{"compound": "Mg5La2Ca", "space_group": "I4/mmm", "method": "DFT-r2SCAN", "bare conduction-electron plasma energy E_p [eV]": 3.11, "minimum unscreened ħω_p over polarizations [eV]": 2.64, "lowest bulk plasmon energy [eV]": 10.54, "plasmonic figure of merit −ε′/ε″ at 633 nm": 0.45, "solar absorptance α_s (opaque) [%]": 36, "visible light transmittance of a 10 nm film [%]": 28}
{"compound": "Sn4AlZn3Ba2", "space_group": "P-4m2", "method": "DFT-r2SCAN", "bare conduction-electron plasma energy E_p [eV]": 4.34, "minimum unscreened ħω_p over polarizations [eV]": 0.82, "lowest bulk plasmon energy [eV]": 11.71, "solar absorptance α_s (opaque) [%]": 41, "visible light transmittance of a 10 nm film [%]": 18, "width of the photon-energy range with hyperbolic dispersion [eV]": 0.59}
{"compound": "Cu4La2CaSi4", "space_group": "Immm", "method": "DFT-r2SCAN", "bare conduction-electron plasma energy E_p [eV]": 3.20, "minimum unscreened ħω_p over polarizations [eV]": 2.26, "lowest bulk plasmon energy [eV]": 14.32, "plasmonic figure of merit −ε′/ε″ at 633 nm": 0.06, "solar absorptance α_s (opaque) [%]": 48, "visible light transmittance of a 10 nm film [%]": 36}
{"compound": "Ag2MgY3", "space_group": "P4/mmm", "method": "DFT-r2SCAN", "bare conduction-electron plasma energy E_p [eV]": 3.84, "minimum unscreened ħω_p over polarizations [eV]": 3.57, "lowest bulk plasmon energy [eV]": 11.22, "plasmonic figure of merit −ε′/ε″ at 633 nm": 0.29, "solar absorptance α_s (opaque) [%]": 41, "visible light transmittance of a 10 nm film [%]": 39}
{"compound": "CaIrCu", "space_group": "Imma", "method": "DFT-r2SCAN", "bare conduction-electron plasma energy E_p [eV]": 4.18, "minimum unscreened ħω_p over polarizations [eV]": 3.01, "plasmonic figure of merit −ε′/ε″ at 633 nm": 0.19, "solar absorptance α_s (opaque) [%]": 40, "visible light transmittance of a 10 nm film [%]": 25, "mean imaginary dielectric constant ε₂ due to interband transitions at wavelengths of 800 to 2500 nm": 32}
{"compound": "Fe8Cr", "space_group": "I4/mmm", "method": "DFT-r2SCAN", "bare conduction-electron plasma energy E_p [eV]": 4.67, "minimum unscreened ħω_p over polarizations [eV]": 4.56, "lowest bulk plasmon energy [eV]": 9.10, "plasmonic figure of merit −ε′/ε″ at 633 nm": 0.02, "solar absorptance α_s (opaque) [%]": 38, "visible light transmittance of a 10 nm film [%]": 18}
{"compound": "NiZr6C4", "space_group": "Cmcm", "method": "DFT-r2SCAN", "bare conduction-electron plasma energy E_p [eV]": 2.75, "minimum unscreened ħω_p over polarizations [eV]": 1.69, "lowest bulk plasmon energy [eV]": 18.90, "solar absorptance α_s (opaque) [%]": 49, "visible light transmittance of a 10 nm film [%]": 32, "width of the photon-energy range with hyperbolic dispersion [eV]": 0.00}
{"compound": "Be2Zr3B4", "space_group": "C2/m", "method": "DFT-r2SCAN", "bare conduction-electron plasma energy E_p [eV]": 4.93, "minimum unscreened ħω_p over polarizations [eV]": 4.66, "lowest bulk plasmon energy [eV]": 19.69, "solar absorptance α_s (opaque) [%]": 48, "visible light transmittance of a 10 nm film [%]": 38, "width of the photon-energy range with hyperbolic dispersion [eV]": 0.00}
{"compound": "Ga3IrCa2", "space_group": "R-3m", "method": "DFT-r2SCAN", "bare conduction-electron plasma energy E_p [eV]": 5.13, "lowest bulk plasmon energy [eV]": 14.08, "plasmonic figure of merit −ε′/ε″ at 633 nm": 0.57, "solar absorptance α_s (opaque) [%]": 36, "visible light transmittance of a 10 nm film [%]": 35, "width of the photon-energy range with hyperbolic dispersion [eV]": 0.00}
{"compound": "In2Pd6Sb", "space_group": "P-62m", "method": "DFT-r2SCAN", "bare conduction-electron plasma energy E_p [eV]": 4.92, "minimum unscreened ħω_p over polarizations [eV]": 4.80, "plasmonic figure of merit −ε′/ε″ at 633 nm": 0.18, "solar absorptance α_s (opaque) [%]": 38, "visible light transmittance of a 10 nm film [%]": 26, "width of the photon-energy range with hyperbolic dispersion [eV]": 0.00}
{"compound": "TiPd4Zn3", "space_group": "Pmma", "method": "DFT-r2SCAN", "bare conduction-electron plasma energy E_p [eV]": 3.45, "minimum unscreened ħω_p over polarizations [eV]": 2.70, "lowest bulk plasmon energy [eV]": 11.81, "solar absorptance α_s (opaque) [%]": 40, "visible light transmittance of a 10 nm film [%]": 19, "width of the photon-energy range with hyperbolic dispersion [eV]": 0.00}
{"compound": "Ni4CaGe", "space_group": "Cmmm", "method": "DFT-r2SCAN", "bare conduction-electron plasma energy E_p [eV]": 3.75, "minimum unscreened ħω_p over polarizations [eV]": 3.22, "lowest bulk plasmon energy [eV]": 14.41, "plasmonic figure of merit −ε′/ε″ at 633 nm": 0.46, "solar absorptance α_s (opaque) [%]": 35, "visible light transmittance of a 10 nm film [%]": 28}
{"compound": "SnAuAgLa", "space_group": "F-43m", "method": "DFT-r2SCAN", "bare conduction-electron plasma energy E_p [eV]": 5.65, "lowest bulk plasmon energy [eV]": 12.46, "plasmonic figure of merit −ε′/ε″ at 633 nm": 1.0, "solar absorptance α_s (opaque) [%]": 35, "visible light transmittance of a 10 nm film [%]": 38, "mean imaginary dielectric constant ε₂ due to interband transitions at wavelengths of 800 to 2500 nm": 35}
{"compound": "RhRuHfGe", "space_group": "I-4m2", "method": "DFT-r2SCAN", "bare conduction-electron plasma energy E_p [eV]": 4.74, "minimum unscreened ħω_p over polarizations [eV]": 1.87, "lowest bulk plasmon energy [eV]": 18.89, "solar absorptance α_s (opaque) [%]": 47, "visible light transmittance of a 10 nm film [%]": 21, "width of the photon-energy range with hyperbolic dispersion [eV]": 1.08}
{"compound": "SnNi2Tb6", "space_group": "Immm", "method": "DFT-r2SCAN", "bare conduction-electron plasma energy E_p [eV]": 1.79, "minimum unscreened ħω_p over polarizations [eV]": 1.57, "lowest bulk plasmon energy [eV]": 13.06, "plasmonic figure of merit −ε′/ε″ at 633 nm": 0.13, "solar absorptance α_s (opaque) [%]": 43, "visible light transmittance of a 10 nm film [%]": 28}
{"compound": "Co4EuCeSi4", "space_group": "P4/mmm", "method": "DFT-r2SCAN", "bare conduction-electron plasma energy E_p [eV]": 3.34, "minimum unscreened ħω_p over polarizations [eV]": 3.07, "lowest bulk plasmon energy [eV]": 16.79, "plasmonic figure of merit −ε′/ε″ at 633 nm": 0.07, "solar absorptance α_s (opaque) [%]": 47, "visible light transmittance of a 10 nm film [%]": 35}
{"compound": "WThB4", "space_group": "Cmmm", "method": "DFT-r2SCAN", "bare conduction-electron plasma energy E_p [eV]": 3.09, "minimum unscreened ħω_p over polarizations [eV]": 2.35, "lowest bulk plasmon energy [eV]": 18.04, "solar absorptance α_s (opaque) [%]": 52, "visible light transmittance of a 10 nm film [%]": 28, "width of the photon-energy range with hyperbolic dispersion [eV]": 0.00}
{"compound": "Cu2DySi2", "space_group": "I4/mmm", "method": "DFT-r2SCAN", "bare conduction-electron plasma energy E_p [eV]": 5.11, "lowest bulk plasmon energy [eV]": 16.90, "plasmonic figure of merit −ε′/ε″ at 633 nm": 0.02, "solar absorptance α_s (opaque) [%]": 46, "visible light transmittance of a 10 nm film [%]": 29, "width of the photon-energy range with hyperbolic dispersion [eV]": 0.00}
{"compound": "CeMnSi2", "space_group": "Cmcm", "method": "DFT-r2SCAN", "bare conduction-electron plasma energy E_p [eV]": 1.68, "minimum unscreened ħω_p over polarizations [eV]": 1.37, "lowest bulk plasmon energy [eV]": 15.80, "solar absorptance α_s (opaque) [%]": 47, "visible light transmittance of a 10 nm film [%]": 24, "width of the photon-energy range with hyperbolic dispersion [eV]": 0.00}
{"compound": "ZrKS2", "space_group": "R-3m", "method": "DFT-r2SCAN", "bare conduction-electron plasma energy E_p [eV]": 3.65, "minimum unscreened ħω_p over polarizations [eV]": 1.06, "lowest bulk plasmon energy [eV]": 1.74, "interband transition threshold [eV]": 2.65, "width of the transparent region above the plasmon frequency [eV]": 0.90, "solar absorptance α_s (opaque) [%]": 63}
{"compound": "Ga4Pd3Ca2Si", "space_group": "P-4m2", "method": "DFT-r2SCAN", "bare conduction-electron plasma energy E_p [eV]": 5.11, "minimum unscreened ħω_p over polarizations [eV]": 2.98, "lowest bulk plasmon energy [eV]": 13.31, "plasmonic figure of merit −ε′/ε″ at 633 nm": 0.77, "solar absorptance α_s (opaque) [%]": 32, "visible light transmittance of a 10 nm film [%]": 36}
{"compound": "Sr3Rh4Sn4", "space_group": "I-43m", "method": "DFT-r2SCAN", "bare conduction-electron plasma energy E_p [eV]": 2.27, "lowest bulk plasmon energy [eV]": 12.07, "solar absorptance α_s (opaque) [%]": 48, "visible light transmittance of a 10 nm film [%]": 32, "mean imaginary dielectric constant ε₂ due to interband transitions at wavelengths of 800 to 2500 nm": 33}
{"compound": "GaCuCoSc", "space_group": "F-43m", "method": "DFT-r2SCAN", "bare conduction-electron plasma energy E_p [eV]": 3.85, "lowest bulk plasmon energy [eV]": 14.69, "solar absorptance α_s (opaque) [%]": 45, "visible light transmittance of a 10 nm film [%]": 33, "mean imaginary dielectric constant ε₂ due to interband transitions at wavelengths of 800 to 2500 nm": 37}
{"compound": "Ag2Pd3Sr", "space_group": "P6/mmm", "method": "DFT-r2SCAN", "bare conduction-electron plasma energy E_p [eV]": 4.36, "minimum unscreened ħω_p over polarizations [eV]": 4.11, "lowest bulk plasmon energy [eV]": 5.29, "plasmonic figure of merit −ε′/ε″ at 633 nm": 0.31, "solar absorptance α_s (opaque) [%]": 42, "visible light transmittance of a 10 nm film [%]": 28}